Computed values

Formula & Space group & Case & Method & Remark & Result \\
\hline
orthorhombic CaLaAuCu intermetallic & Amm2, #38 & - & SevenNet-0 (machine-learned potential) & - & K$_{0}$ 53 GPa \\
orthorhombic Sc$_{3}$HfZr$_{2}$Ru$_{6}$ intermetallic & Immm, #71 & - & vdW-DF2 & - & mean atomic volume 18.0 Å3/atom \\
trigonal ruthenium arsenide (Ru$_{3}$As$_{2}$) & P$\bar{3}$m1, #164 & - & MS0 & - & mean density of states in a window of roughly ±0.2 eV centred on E$_{F}$ 0.585 states/eV per atom \\
tetragonal barium vanadium nickel phosphide (BaVNiP$_{2}$) & I$\bar{4}$m2, #119 & - & PBEsol+DMFT & - & maximum long-time d-shell magnetic moment in the paramagnetic phase 0.814 μB; largest instantaneous d-shell magnetic moment 2.014 μB; m*/m$_{band}$ 1.764 \\
orthorhombic In$_{5}$As$_{2}$Sb$_{3}$ & Imm2, #44 & - & HSE06 & - & mean atomic volume 32.3 Å3/atom \\
trigonal strontium gallium silicide (SrGa$_{2}$Si$_{2}$) & P$\bar{3}$m1, #164 & - & PET-OMat-S (machine-learned potential) & doubtful: the cell is unstable against strain in DFT & K$_{0}$ 49 GPa \\
tetragonal Zr$_{4}$Zn$_{3}$In intermetallic & P4/mmm, #123 & - & PBEsol & - & resistivity ρ at 300 K 29.9 micro-ohm cm \\
tetragonal aluminum hafnium nitride (AlHf$_{4}$N$_{4}$) & I4/m, #87 & using the ScHf$_{4}$N$_{4}$ cell parameters & HSE06 & - & calculated VBM–CBM gap 0.00 eV \\
triclinic W$_{4}$Se$_{5}$STe$_{2}$ & P1, #1 & - & MACE-MPA-0+D3(BJ) (machine-learned potential) & - & lowest zone-center optical phonon frequency (negative if imaginary) 46.93 1/cm \\
orthorhombic MgSbAs & Pna2$_{1}$, #33 & - & PBEsol & - & formation energy -0.15 eV atom⁻¹ \\
Ga4AlP2As3 & R3m & +3% biaxial strain in the (0001) plane & PBEsol & - & energy relative to the unstrained structure 19.75 meV per atom; mean in-plane stress (negative in compression) 4.626 GPa \\
orthorhombic calcium tin selenide (Ca$_{3}$SnSe$_{4}$) & Cmmm, #65 & - & TM & - & formation energy -1.66 eV atom⁻¹ \\